DFT results

| Compound | Method | Remark | Substitution energy (Ga taken from gaseous GaH3 minus 3/2 H2, Si returned to solid Si) [eV] | Segregation energy (from the like site 4.5 Å deep, negative if this site is favored) [eV] |
|---|---|---|---|---|
| Ga substituting for one Si atom at a depth of 2.3 Å in Mo/Si-terminated tetragonal MoSi2(110) | RPBE on rescaled rev-vdW-DF2 geometries | the same calculation in rev-vdW-DF2 missed its lab check on pure metals | -0.38 | 0.10 |